Simulation summary

crystal & case & method & remark & nitrogen–hydrogen bond length [angstrom] & length of the shortest nitrogen–carbon bond [angstrom] & longest N-C bond distance [angstrom] & nitrogen–zirconium bond length [angstrom] & H···O hydrogen-bond length (as donor) [angstrom] & Δz above the uppermost heavy atom of the adsorbate-free surface [angstrom] \\
\hline
β-Si3N4(0001) with 6.0 OH and 6.0 NH per nm² & N atom (in C12H33N4Zr; bonded to H, 2 C and Zr; donating an H bond to O) of reacted Zr(NEtMe)4 (turned into C12H33N4Zr (with H from the slab, on O)), coverage 0.67 per nm² & r2SCAN+rVV10 & the surface is metastable, as it has a lower form; other products may be lower & 1.02 & 1.48 & 1.49 & 2.40 & 2.11 & 2.2 \\